When Pca2₁ ZrO₂ with 3.12% Ba on cation sites, compensated by vacancies on 1.56% of O sites ((111) film at -3% biaxial strain, one quasi-random Zr31BaO63 cell) is calculated with DFT-LDA (remark: not checked against measurements), the a lattice parameter is 5.167 angstrom, the lattice constant b is 4.966 angstrom and the lattice parameter c is 4.998 angstrom.

We ran RPBE on Mg₂Rh in No. 139 and found that its unit-cell parameter a is 3.2326 angstrom and its c is 10.288 angstrom.